Calculated properties

| Compound | Symmetry | System | Functional | Remark | Formation enthalpy [eV] |
|---|---|---|---|---|---|
| NbAlCN | P3m1, #156 | neutral Al vacancy, pure-element reservoirs, 36-atom supercell | HSE06 | doubtful: it includes the strain energy of another functional's geometry | 2.04 |
| GaNiY | Pnma, #62 | neutral Ni antisite on the Y site, pure-element reservoirs, 24-atom supercell | PBEsol | - | 2.37 |
| hexagonal gadolinium trihydride | P-3c1, #165 | neutral Li interstitial, supercell of 24 atoms, under gadolinium-rich conditions | SOGGA | doubtful: it includes the strain energy of another functional's geometry | 0.26 |
| copper(I) hexafluoroantimonate | Fm-3m, #225 | neutral Cu interstitial, pure-element reservoirs, 32-atom supercell | r2SCAN-L | doubtful: it includes the strain energy of another functional's geometry | 1.80 |
| Pt2CuAl6 | Immm | neutral Pt-on-Cu antisite, 36-atom cell, from the pure elements | HSE06 | doubtful: it includes the strain energy of another functional's geometry | -2.52 |
| ordered PbSe0.75Te0.25 | I4/mmm, #139 | neutral Pb antisite on the Se site (site 2 of 2), pure-element reservoirs, 40-atom supercell | MS1 | doubtful: it includes the strain energy of another functional's geometry | 2.34 |
| Ir3In7 | Im-3m | neutral Ir vacancy, 40-atom cell, Ir-rich | AM05 | doubtful: it includes the strain energy of another functional's geometry | 0.42 |
| Al3Ga3N5As | P3m1, #156 | neutral F interstitial, pure-element reservoirs, 48-atom supercell | r2SCAN+SOC | - | -3.92 |
| AgKCsSb | Ama2, #40 | neutral Cu interstitial, pure-element reservoirs, 32-atom supercell | MACE-MPA-0+D3(BJ) (machine-learned potential) | - | 1.27 |
| MgSe2 | R-3m, #166 | neutral Mg antisite on the Se site, supercell of 24 atoms, under selenium-rich conditions | PBEsol+D3 | doubtful: it includes the strain energy of another functional's geometry | 3.47 |
| Zn2Au4ScMg | R-3m, #166 | neutral Au antisite on the Zn site, pure-element reservoirs, 32-atom supercell | HSE06 | doubtful: it includes the strain energy of another functional's geometry | 0.00 |
| Pd2ZrSr | P4/mmm, #123 | neutral Pd vacancy, pure-element reservoirs, 32-atom supercell | r2SCAN+D3(BJ) | - | 2.12 |